Computed values

Q: What does PBEsol + spin-orbit coupling + Landauer transport give for F at the Σ9 (221)[1-10] symmetric tilt grain boundary in fcc Ir (substituting for Ir, 4.51 solute atoms per nm²) (remark: the same calculation in r2SCAN missed its lab check on pure metals' clean boundaries; the solute changed the boundary's structure; may not be converged)?
A: The additional specific resistance due to the solute is 0.174 fΩ m², the area-specific resistance is 0.846 fΩ m², the mean electron reflectivity is 61.3 % and the conductance per area from the Landauer formula is 0.7247 ×10¹⁵ S/m².